Crystal & System & Functional & d_min(F_ads-Hf_surf) [Å] & Largest change in carbon-fluorine bond length on adsorption [Å] \\
\hline
CF4 adsorbed on hydroxylated monoclinic HfO2(-111), with 2.3 terminal OH and 2.3 bridging OH per nm² & coverage 0.76 per nm², intact & r2SCAN+rVV10 & 2.60 & 0.023 \\